Calculated properties

- orthorhombic KCNS [Pbcm], (010) slab, 9.9 Å film: revTPSS ionisation energy 5.99 eV
- NaLuSe2 [R-3m], (11-20) surface, 10.0 Å film: LDA (remark: doubtful: it includes the strain energy of another functional's geometry) surface energy γ 0.89 J/m²
- Rh3Ni4 [I4/mmm]: r²SCAN (remark: doubtful) volume 12.2 Å3/atom
- Si5GeSn4 [C2], Ga substituting for Si (site 5 of 5), 1 in 15: AK13 calculated largest gap near EF 0.618 eV, calculated E_LUMO − E_HOMO 0.000 eV
- tetragonal InAu2Zr2 [P42/mnm]: r²SCAN+rVV10 average DOS within approximately ±0.4 eV of the Fermi level 0.552 states/eV per atom
- tetragonal Mn2ErGe2 [I4/mmm], (100) slab, 5.8 Å film: GGA-PBEsol calculated bandgap 0.00 eV
- monoclinic Ga4Au2Sr3 [C2/m], (110) slab, 8.3 Å film: HSE06 (remark: doubtful: it includes the strain energy of another functional's geometry) surface energy γ 0.79 J/m²
- Ba2YO3F [P4/nmm], (100) surface, 6.5 Å film: GGA-PBEsol electron affinity (EA) 1.19 eV
- tetragonal Zn2Rh4TiMg [P4/mmm], Al-for-Zn substitution (site 1 of 2), 1 in 8: r²SCAN a-axis lattice constant 4.269 angstrom, unit-cell edge length c 6.080 angstrom, doped-site bond distance d_avg, averaged over the 8 nearest neighbours 2.583 angstrom, relative change in mean atomic volume -0.037 %
- tetragonal ZnNi2Co [I4/mmm]: SOGGA total magnetic moment per atom 0.59 Bohr magnetons per atom
- trigonal In3PSb2 [P-3m1], neutral Sb antisite on the P site, 24-atom cell: GGA-PBEsol average DOS within approximately ±0.4 eV of the Fermi level 0.478 states/eV per atom
- Ir2RhCo3 [P3m1], (11-20) surface, 7.9 Å film: MACE-MPA-0 (machine-learned potential) surface energy γ 2.38 J/m²
- monoclinic Y3PS2 [C2/m]: PET-MAD-S 1.6 (machine-learned potential) volume 21.8 Å3/atom
- ZnSe [Pmmn], (100) surface, 8.0 Å film: HSE06 calculated bandgap 2.88 eV; vs measured: bulk ZnSe (cubic, F-43m): band gap = 2.67 eV (300 K)
- TiBi4 [C2/c]: r²SCAN volume 29.2 Å3/atom
- triclinic Mg11SbZn6S18 [P1]: r²SCAN+D3(BJ) calculated largest gap near EF 0.832 eV, calculated E_LUMO − E_HOMO 0.832 eV
- Ni3AgSn2Bi [Cm]: r²SCAN average DOS within approximately ±0.2 eV of the Fermi level 0.511 states/eV per atom
- monoclinic SnZnSc2N4 [Pm], neutral Sn-site vacancy, 32-atom cell: r²SCAN (remark: doubtful) calculated largest gap near EF 0.652 eV
- tetragonal Ni2FeNb [I4/mmm], (100) slab, 7.2 Å film: r²SCAN (remark: doubtful) WF 4.29 eV
- triclinic In6Zr5Mg [P-1], Ti-for-Zr substitution (next to 8 In, 1 Mg and 3 Zr), 1 in 10: r²SCAN+SOC (remark: doubtful: it includes the strain energy of another functional's geometry) ΔE_sub 0.44 eV
- monoclinic AuAgBa4O4F2 [C2/m]: GGA-PBEsol transverse wave speed cT in a polycrystalline solid 1.409 km/s, ΘD (elastic) 169.2 K
- RbKAuSb [P21/m], Ca substituting for Rb, 1 in 8: r²SCAN a-axis lattice constant 6.443 angstrom, unit-cell edge length b 6.700 angstrom, unit-cell edge length c 6.790 angstrom, doped-site bond distance d_avg, averaged over the 15 nearest neighbours 3.880 angstrom, relative change in mean atomic volume -2.282 %
- TiPd2In [Fm-3m], (110) surface, 11.2 Å film: GGA-PBEsol WF 4.40 eV
- NbRhSb [F-43m], (110) surface, 10.9 Å film: r²SCAN (remark: doubtful) average DOS within approximately ±0.2 eV of the Fermi level 0.528 states/eV per atom, highest spin magnetic moment among all atomic sites 0.452 μB
- rhombohedral Sb3Te2 [R-3m], (10-11) slab, 10.9 Å film: SCAN+rVV10 WF 4.90 eV
- monoclinic ZnCd4Se4Te [C2]: GGA-PBEsol volume 28.1 Å3/atom
- tetragonal ZnRh5W4 [P4/mmm], (110) slab, 3.9 Å film: r²SCAN WF 4.58 eV
- AuAlS2 [Ibam]: HSE06+D3 bulk modulus B0 25 GPa
- hexagonal Ga3La [P63/mmc], neutral La-site vacancy, 24-atom cell: vdW-DF3-opt2 average DOS within approximately ±0.4 eV of the Fermi level 0.433 states/eV per atom
- tetragonal CuAuNi2N [P4/mmm]: AM05 average DOS within approximately ±0.4 eV of the Fermi level 0.595 states/eV per atom
- tetragonal Sn2Cu3Ag3 [P4mm], Al-for-Sn substitution (next to 4 Ag and 8 Cu), 1 in 8: GGA-PBEsol average DOS within approximately ±0.4 eV of the Fermi level 0.271 states/eV per atom
- PbAt2 [P63mc], sheet, 2 layers: LDA electron affinity (EA) 4.33 eV